We ran r²SCAN on YPdGa2 (space group Cmcm) and found that its absorption of a small sphere in water (400 to 700 nm) is 18 μm²/μm³ and its absorption of a small sphere in water (700 to 1350 nm) is 5.7 μm²/μm³.
We ran r²SCAN on Pd3Zn (space group Pm-3m) and found that its absorption of a small sphere in water (400 to 700 nm) is 18 μm²/μm³ and its absorption of a small sphere in water (700 to 1350 nm) is 4.8 μm²/μm³.
When Ca3PdPt2 (space group Cmmm) is calculated with r²SCAN, the absorption of a small sphere in water (400 to 700 nm) is 32 μm²/μm³ and the absorption of a small sphere in water (700 to 1350 nm) is 3.5 μm²/μm³.
When tetragonal Cu2 Ge1 In1 Te4 (space group I-42m, #121) is calculated with r²SCAN+rVV10, the absorption of a small sphere in water (400 to 700 nm) is 8.9 μm²/μm³ and the absorption of a small sphere in water (700 to 1350 nm) is 5.3 μm²/μm³.
When La2RhPt4Sn3 (space group P-4m2) is calculated with r²SCAN, the absorption of a small sphere in water (400 to 700 nm) is 18 μm²/μm³ and the absorption of a small sphere in water (700 to 1350 nm) is 5.9 μm²/μm³.
When rhombohedral Ag1 Y4 Zn3 (space group R-3m, #166) is calculated with r²SCAN, the absorption of a small sphere in water (400 to 700 nm) is 19 μm²/μm³ and the absorption of a small sphere in water (700 to 1350 nm) is 8.4 μm²/μm³.
When orthorhombic Ge2 Ir1 Mg1 (space group Cmcm, #63) is calculated with r²SCAN, the absorption of a small sphere in water (400 to 700 nm) is 13 μm²/μm³ and the absorption of a small sphere in water (700 to 1350 nm) is 5.6 μm²/μm³.
When La2MgPd4Ge3 (space group P-4m2) is calculated with r²SCAN, the absorption of a small sphere in water (400 to 700 nm) is 23 μm²/μm³ and the absorption of a small sphere in water (700 to 1350 nm) is 7.7 μm²/μm³.
We ran r²SCAN on hexagonal Cu1 Fe3 Sc2 (space group P63/mmc, #194) and found that its absorption of a small sphere in water (400 to 700 nm) is 16 μm²/μm³ and its absorption of a small sphere in water (700 to 1350 nm) is 5.2 μm²/μm³.
When monoclinic Ge1 Pt8 Zn2 (space group C2/m, #12) is calculated with r²SCAN, the absorption of a small sphere in water (400 to 700 nm) is 15 μm²/μm³ and the absorption of a small sphere in water (700 to 1350 nm) is 4.0 μm²/μm³.
We ran r²SCAN+rVV10 on monoclinic La4 S1 Se2 Zn1 (space group P2/m, #10) and found that its absorption of a small sphere in water (400 to 700 nm) is 29 μm²/μm³ and its absorption of a small sphere in water (700 to 1350 nm) is 9.1 μm²/μm³.
We ran r²SCAN on Au8Al2Bi (space group C2/m) and found that its absorption of a small sphere in water (400 to 700 nm) is 13 μm²/μm³ and its absorption of a small sphere in water (700 to 1350 nm) is 2.7 μm²/μm³.